Calculated properties

Task: estimate the rev-vdW-DF2 result for atomic Cl adsorbed on Si-terminated C54-TiSi2(111) precovered with 10.3 Cl per nm² (1.36 nm² cell) (remark: the surface itself rearranges; the layer rearranges into a lower form than its reference; the layer has a lower arrangement that the search missed; may include a further rebuilding of the surface).
Answer: d<sub>min</sub>(Cl–Si), adsorbate Cl to surface Si 2.15 Å and d<sub>min</sub>(Cl–Ti), adsorbate Cl to surface Ti 2.67 Å

Task: estimate the rev-vdW-DF2 result for Cl adatom on Mo(110) precovered with 14.3 Si atoms per nm² (1.12 nm² cell).
Answer: d<sub>min</sub>(Cl–Si), adsorbate Cl to surface Si 2.10 Å

Task: estimate the rev-vdW-DF2 result for the SiH<sub>3</sub>Cl adsorbate on a tetragonal MoSi<sub>2</sub>(112) slab with Si termination and a pre-existing O adlayer of 12.1 atoms nm⁻² (1.24 nm² cell) (remark: the surface itself rearranges; the layer has a lower arrangement that the search missed; may include a further rebuilding of the surface).
Answer: d<sub>min</sub>(Cl–Si), adsorbate Cl to surface Si 2.52 Å, Si–H bond distance in the adsorbate 1.48 Å and Si–Cl bond distance in the adsorbate 2.14 Å

Q: What does rev-vdW-DF2 give for atomic Cl adsorbed on Ni/Si-terminated NiSi(111) precovered with 10.4 O per nm² (1.16 nm² cell) (remark: the surface itself rearranges; the layer rearranges into a lower form than its reference; an adsorbed state may be short-lived; the layer has a lower arrangement that the search missed; the search may have missed a lower arrangement of the layer; may include a further rebuilding of the surface)?
A: The d<sub>min</sub>(Cl–Si), adsorbate Cl to surface Si is 2.07 Å.